* SrCa₂Se₃ (P-3m1): DFT (PBEsol) lowest zone-center optical phonon frequency (negative if imaginary) 86.29 1/cm, mean electronic dielectric constant ε∞ 5.712, orientation-averaged linear thermal expansion coefficient αL(300 K) 14.49 10⁻⁶/K, basal-plane linear expansion coefficient α⊥ at 300 K 14.54 10⁻⁶/K, αc at 300 K 14.37 10⁻⁶/K, Gruneisen gamma at 300 K 1.453
* K₂YO₆I (Fm-3m): r2SCAN+D3(BJ)-ATM lowest zone-center optical phonon frequency (negative if imaginary) 104.8 1/cm, mean electronic dielectric constant ε∞ 3.414, mean long-wavelength refractive index 1.848, refractive index difference ne − no 0.000
* ordered InP₀.₇₅Sb₀.₂₅ (Amm2), under biaxial strain of -0.75% in the (100) plane: PET-MAD-S 1.6 (machine-learned potential) lowest zone-center optical phonon frequency (negative if imaginary) 38.11 1/cm
* ordered Sc₂Hf₀.₅Ti₀.₅Ir₃ (C2/m), under biaxial strain of +0.5% in the (100) plane: PET-OMat-S (machine-learned potential) lowest zone-center optical phonon frequency (negative if imaginary) 63.05 1/cm
* YInSc₂Ga₂N₆ (Cm): PET-OMat-S (machine-learned potential) lowest zone-center optical phonon frequency (negative if imaginary) 70.78 1/cm
* LiAgCl₂ (P-4m2): PET-MAD-S 1.6 (machine-learned potential) lowest zone-center optical phonon frequency (negative if imaginary) 48.48 1/cm
* AgYPd2 (P4/mmm): PET-OMat-S (machine-learned potential) lowest zone-center optical phonon frequency (negative if imaginary) 99.94 1/cm
* ordered HgS₀.₂₅Se₀.₇₅ (P-4m2): Stillinger-Weber (force field) lowest zone-center optical phonon frequency (negative if imaginary) 43.92 1/cm
* Lu₂AsBi (R-3m), under biaxial strain of +2.4% in the (0001) plane: DFT (PBEsol) lowest zone-center optical phonon frequency (negative if imaginary) 84.51 1/cm
* yttrium disilicide (P6/mmm): HISS lowest zone-center optical phonon frequency (negative if imaginary) 101.5 1/cm
* Ge5C3 (R3m): DFT (PBEsol) lowest zone-center optical phonon frequency (negative if imaginary) 43.37 1/cm
* Ta₂CoNi₃ (R-3m): SevenNet-l3i5 (machine-learned potential) lowest zone-center optical phonon frequency (negative if imaginary) 54.79 1/cm
* BeCuP (F-43m): PBEsol+D3(BJ) lowest zone-center optical phonon frequency (negative if imaginary) 248.3 1/cm
* Cs2Ag2SeTe (P-6m2), on the lattice of Rb2Ag2SeTe: AM05 lowest zone-center optical phonon frequency (negative if imaginary) 44.68 1/cm
* InGaAl₄P₆ (P3m1): DFT (PBEsol) lowest zone-center optical phonon frequency (negative if imaginary) 43.82 1/cm
* Ru3Cu (Pmmm): PET-OMAD-S (machine-learned potential) lowest zone-center optical phonon frequency (negative if imaginary) 136.3 1/cm
* CdGa4As4Se (R3m): r2SCAN meta-GGA lowest zone-center optical phonon frequency (negative if imaginary) 34.95 1/cm
* NbRuSi (P-6m2), under biaxial strain of +3% in the (10-10) plane: r2SCAN meta-GGA lowest zone-center optical phonon frequency (negative if imaginary) 114.6 1/cm
* Sr₂Fe₃O₅ (Cmmm), at the lattice parameters of Sr₂Cu₃O₅: DFT (PBEsol) lowest zone-center optical phonon frequency (negative if imaginary) 79.63 1/cm
* ordered CdS₀.₄Se₀.₄Te₀.₂ (Imm2): Stillinger-Weber (force field) lowest zone-center optical phonon frequency (negative if imaginary) 52.58 1/cm
* ScBiS₃ (R3c), -0.8% uniaxial strain parallel to [1-100]: HSE06 hybrid DFT lowest zone-center optical phonon frequency (negative if imaginary) 46.32 1/cm
* mercury monoxide (P3₂21), under biaxial strain of +1.5% in the (11-20) plane: rVV10 lowest zone-center optical phonon frequency (negative if imaginary) 35.25 1/cm
* antimony(III) oxide fluoride (Pna2₁): rVV10 lowest zone-center optical phonon frequency (negative if imaginary) 49.11 1/cm
* ZrSiC2 (P63mc): DFT (PBEsol) lowest zone-center optical phonon frequency (negative if imaginary) 41.89 1/cm